DFT results

* Al8Fe4La (I4/mmm), neutral vacancy on the Fe sublattice, 26-atom supercell, elemental reference states: PET-OMat-S (machine-learned potential) defect formation energy 1.78 eV
* Cu2GeSTe2 (Cm): DFT (LDA) density of states within about 0.4 eV of the Fermi energy 0.325 states/eV per atom
* Hf2Te3 (P21/m): DFT (r2SCAN) formation energy -0.91 eV/atom
* Sr2OsRhO6 (R-3): OFR2 volume per atom 12.2 Å3/atom
* CGaZr3 (Cmcm): DFT (PBEsol) volume per atom 17.3 Å3/atom
* Ca2IrLa (Pnma): HSE12s density of states within about 0.4 eV of the Fermi energy 0.661 states/eV per atom
* BeHg5Te6 (Cm), (010) slab, film thickness 6.7 Å: BLYP EA 3.81 eV
* In2N4ScY (P21/m): DFT (r2SCAN) formation energy -0.97 eV/atom
* Pd5Au2Ag (Pbam), neutral Pd vacancy (site 3 of 3), 32-atom cell, from the pure elements: PET-OMAD-S (machine-learned potential) defect formation energy 1.28 eV
* AgFeY3, (010) slab, ~8 Å thick, indexed on the ordered crystal's axes: PBEsol+DMFT highest long-lived on-site d-electron moment in the paramagnetic (PM) phase 0.297 Bohr magnetons, max. d-shell μ_inst 1.791 Bohr magnetons, quasiparticle mass enhancement factor m*/mb 1.108
* Cu3RhZr4 (R-3m), Rh-site Au, 1/4 substitution: optB88-vdW density of states within about 0.4 eV of the Fermi energy 0.931 states/eV per atom
* wurtzite-stannite copper zinc silicon sulfide, Zn-site Fe, 1/4 substitution: PBEsol+DMFT highest long-lived on-site d-electron moment in the paramagnetic (PM) phase 3.820 Bohr magnetons, max. d-shell μ_inst 3.853 Bohr magnetons
* NP7Si8 (Cm): vdW-DF2 (remark: doubtful: the gap is so narrow that the bands may be inverted) hole eff. mass (directional harmonic avg.) 0.415 m_e
* titanite-type CaGe2O5 (C2/c), Ge-site Zn (6-fold site), 1/8 substitution: DFT (r2SCAN) substitution energy 4.53 eV
* AuCrTe2 (R-3m), (10-10) slab, film thickness 10.3 Å: DFT (PBEsol) magnetic moment 0.79 μB per atom
* KCd2F5 (Immm), (100) surface, 8.7 Å film: hybrid DFT (HSE06) calculated band-gap energy 5.20 eV